DFT-PBEsol run on (11-20)-oriented AlBNP surface (R3m), 7.9 Å slab finished: average distance from each atom to its closest neighbor = 1.708 Å, separation of the film's two opposite outermost atomic planes = 6.819 Å, shortest interatomic contact = 1.423 Å
DFT-PBEsol run on (10-10)-oriented dinickel germanide surface (P63/mmc), 13.8 Å slab finished: average distance from each atom to its closest neighbor = 2.348 Å, separation of the film's two opposite outermost atomic planes = 12.65 Å, shortest interatomic contact = 2.226 Å
DFT-PBEsol run on (0001)-oriented C40 tantalum digermanide surface, 4.5 Å slab finished: average distance from each atom to its closest neighbor = 2.622 Å, separation of the film's two opposite outermost atomic planes = 2.529 Å, shortest interatomic contact = 2.622 Å
DFT-PBE run on PbSnTe3 (R3m), (11-20) surface, 6.5 Å film finished: average distance from each atom to its closest neighbor = 2.885 Å, separation of the film's two opposite outermost atomic planes = 5.161 Å, shortest interatomic contact = 2.760 Å
DFT-PBE run on (100)-oriented layered perovskite LaLiO4Ti surface, 7.5 Å slab finished: average distance from each atom to its closest neighbor = 2.002 Å, separation of the film's two opposite outermost atomic planes = 6.422 Å, shortest interatomic contact = 1.766 Å
DFT-r2SCAN run on (110)-oriented HfS4Sn surface (Imma), 10.3 Å slab finished: average distance from each atom to its closest neighbor = 2.447 Å, separation of the film's two opposite outermost atomic planes = 8.575 Å, shortest interatomic contact = 2.389 Å
DFT-PBEsol run on (10-10)-oriented AgF2Li surface (R-3m), 5.1 Å slab finished: average distance from each atom to its closest neighbor = 1.909 Å, separation of the film's two opposite outermost atomic planes = 4.326 Å, shortest interatomic contact = 1.756 Å
DFT-PBE run on Li2CaSi (P4/mmm), (110) surface, 7.5 Å film finished: average distance from each atom to its closest neighbor = 2.755 Å, separation of the film's two opposite outermost atomic planes = 5.957 Å, shortest interatomic contact = 2.511 Å
DFT-r2SCAN run on (110)-oriented calcium bromide chloride surface (P2/m), 3.5 Å slab finished: average distance from each atom to its closest neighbor = 2.724 Å, separation of the film's two opposite outermost atomic planes = 1.846 Å, shortest interatomic contact = 2.661 Å
DFT-PBE run on (010)-oriented B2FeNi surface (Pmn21), 10.4 Å slab (remark: doubtful) finished: average distance from each atom to its closest neighbor = 1.946 Å, separation of the film's two opposite outermost atomic planes = 9.264 Å, shortest interatomic contact = 1.800 Å
DFT-PBE run on (11-20)-oriented N2RuZr surface (R-3m), 8.3 Å slab finished: average distance from each atom to its closest neighbor = 2.134 Å, separation of the film's two opposite outermost atomic planes = 6.538 Å, shortest interatomic contact = 2.098 Å
DFT-PBE run on (101)-oriented cupric oxide surface (P42/mmc), 7.7 Å slab finished: average distance from each atom to its closest neighbor = 1.882 Å, separation of the film's two opposite outermost atomic planes = 6.186 Å, shortest interatomic contact = 1.843 Å
DFT-PBE run on (11-20)-oriented CdS4SeZn4 surface (R3m), 5.9 Å slab finished: average distance from each atom to its closest neighbor = 2.340 Å, separation of the film's two opposite outermost atomic planes = 4.798 Å, shortest interatomic contact = 2.269 Å
DFT-PBEsol run on PtNiGeSi, (110) film, about 7 Å thick ({110} on the underlying tetragonal axes), with Ti for the outermost Ge finished: average distance from each atom to its closest neighbor = 2.346 Å, thickness d from the bottommost to the topmost atom = 4.958 Å, substituent–host NN distance in the slab = 2.331 Å
PBE+D3(BJ) run on AsAuBiBr (R3m), nanosheet, 1L finished: average distance from each atom to its closest neighbor = 2.803 Å, thickness d from the bottommost to the topmost atom = 4.011 Å, unit cell dimension a = 4.328 Å
DFT-PBE run on HfSSe3Sn, nanosheet finished: average distance from each atom to its closest neighbor = 2.653 Å, thickness d from the bottommost to the topmost atom = 3.218 Å, unit cell dimension a = 7.499 Å, b-axis lattice constant = 13.35 Å, average distance from S to its 3 nearest neighbors = 2.601 Å, average distance from Se to its 3 nearest neighbors = 2.720 Å